{"formula": "hafnium zirconium chromium carbide HfZr₂CrC₄", "sg": "P-1", "case": "P-1 configuration", "xc": "r²SCAN", "density of states within about 0.4 eV of the Fermi level [states/eV per atom]": 0.277, "spin polarisation near the Fermi level [%]": 55.54, "largest spin moment on one atom [μB]": 2.183, "energy relative to the C2/m order [meV/atom]": 9.269}
{"formula": "Mn-Fe-Pt-Pd compound MnFe₄Pt₃Pd₄", "sg": "Pmmm", "xc": "HSE12s", "remark": "not the ground state; doubtful: the run may have ended in a false, metastable or unconverged electronic or spin state", "density of states within about 0.4 eV of the Fermi level [states/eV per atom]": 0.321, "spin polarisation near the Fermi level [%]": -31.65, "largest spin moment on one atom [μB]": 4.410}
{"formula": "Ca-Hg-Al-Cd compound Ca₈Hg₆AlCd", "sg": "Cmmm", "xc": "PBEsol", "density of states within about 0.4 eV of the Fermi level [states/eV per atom]": 0.589}
{"formula": "barium niobium oxide BaNb₅O₈", "sg": "P4/m", "case": "biaxial ε∥ = -0.75%, (001) plane", "xc": "r2SCAN+SOC", "density of states within about 0.4 eV of the Fermi level [states/eV per atom]": 0.163}
{"formula": "Pd10AlGaAs2", "sg": "I4/mmm", "xc": "BEEF-vdW", "density of states within about 0.4 eV of the Fermi level [states/eV per atom]": 0.226}
{"formula": "palladium telluride Pd₃Te₈", "sg": "R-3", "case": "pressure: 2 GPa", "xc": "LDA", "density of states within about 0.4 eV of the Fermi level [states/eV per atom]": 0.517}
{"formula": "Cu-Al compound Cu₂Al₉", "sg": "P2₁/c", "xc": "LDA", "density of states within about 0.4 eV of the Fermi level [states/eV per atom]": 0.345}
{"formula": "CsTlTcFCl₅", "sg": "P4₂mc", "xc": "PBEsol", "density of states within about 0.4 eV of the Fermi level [states/eV per atom]": 0.870, "highest zone-centre vibration of the computed cell [cm⁻¹]": 535.8, "energy relative to the Imm2 order [meV/atom]": -3.250}
{"formula": "ZrIrSi", "sg": "Pnma", "case": "on the lattice of NbIrSi", "xc": "BLYP", "density of states within about 0.4 eV of the Fermi level [states/eV per atom]": 0.527}
{"formula": "Co-Ni-Cu compound CoNiCu₃", "sg": "Cm", "case": "+3.6% [001]/[010] shear strain", "xc": "PBEsol", "density of states within about 0.4 eV of the Fermi level [states/eV per atom]": 0.704, "spin polarisation near the Fermi level [%]": -47.71, "largest spin moment on one atom [μB]": 1.639, "energy relative to the unstrained cell [meV/atom]": 5.140, "shear stress [GPa]": 4.167}
{"formula": "Pd-Co-Ni-In compound Pd₄CoNiIn₆", "sg": "I4/mmm", "xc": "PBEsol", "density of states within about 0.4 eV of the Fermi level [states/eV per atom]": 0.472, "spin polarisation near the Fermi level [%]": -15.48, "shear modulus (Hill average) [GPa]": 40.59, "Young's modulus (Hill average) [GPa]": 110.9, "elastic constant C11 [GPa]": 207.0, "elastic constant C12 [GPa]": 84.41}
{"formula": "Sn₄SSe₆Te", "sg": "P3m1", "case": "uniaxial strain ∥ [11-20]: +1.5%", "xc": "LDA", "density of states within about 0.4 eV of the Fermi level [states/eV per atom]": 0.168}
{"formula": "Ir-Co-Ni compound IrCo₃Ni", "sg": "Imm2", "xc": "r²SCAN", "density of states within about 0.4 eV of the Fermi level [states/eV per atom]": 1.040, "largest spin moment on one atom [μB]": 1.944}
{"formula": "NbNi2Al8", "sg": "Immm", "xc": "HSE06", "density of states within about 0.4 eV of the Fermi level [states/eV per atom]": 0.245}
{"formula": "Lu2Co3NiSi4", "sg": "I212121", "xc": "HSE06", "density of states within about 0.4 eV of the Fermi level [states/eV per atom]": 0.365}
{"formula": "CuInSbSe₄", "sg": "Imma", "xc": "r2SCAN+D4", "density of states within about 0.4 eV of the Fermi level [states/eV per atom]": 0.323}
{"formula": "Ag5BiO5", "sg": "C2/m", "case": "+1.6% biaxial strain in the (001) plane", "xc": "PBEsol", "density of states within about 0.4 eV of the Fermi level [states/eV per atom]": 0.359, "energy relative to the unstrained cell [meV/atom]": 2.144, "mean in-plane stress, positive in tension [GPa]": 1.585}
{"formula": "HfZr2Pt2NiAl3", "sg": "Imm2", "xc": "HSE12s", "density of states within about 0.4 eV of the Fermi level [states/eV per atom]": 0.331}
{"formula": "indium telluride In₅Te₆", "sg": "C2/m", "case": "(010) in-plane biaxial strain of -4.5%, no out-of-plane cell relaxation", "xc": "HSE06", "density of states within about 0.4 eV of the Fermi level [states/eV per atom]": 0.238, "energy relative to the unstrained cell [meV/atom]": 37.80, "mean in-plane stress, positive in tension [GPa]": -5.026}
{"formula": "titanium arsenide Ti₂As", "sg": "Pnma", "xc": "r²SCAN", "density of states within about 0.4 eV of the Fermi level [states/eV per atom]": 0.772}
{"formula": "Zr-Mn-Pd compound ZrMn₂Pd₉", "sg": "P4/mmm", "xc": "TASK", "density of states within about 0.4 eV of the Fermi level [states/eV per atom]": 0.609, "spin polarisation near the Fermi level [%]": -5.49, "largest spin moment on one atom [μB]": 4.280}
{"formula": "palladium gold telluride Pd₂AuTe₆", "sg": "P-31m", "case": "P-31m site ordering, fraction of unlike pairs = 67%", "xc": "WC", "density of states within about 0.4 eV of the Fermi level [states/eV per atom]": 0.515}
{"formula": "V6MnCo", "sg": "Cmmm", "case": "at 2.5 GPa", "xc": "r²SCAN", "density of states within about 0.4 eV of the Fermi level [states/eV per atom]": 0.833}
{"formula": "La-Zn compound La₂Zn₁₇", "sg": "R-3m", "xc": "MS-B86bl", "density of states within about 0.4 eV of the Fermi level [states/eV per atom]": 0.256}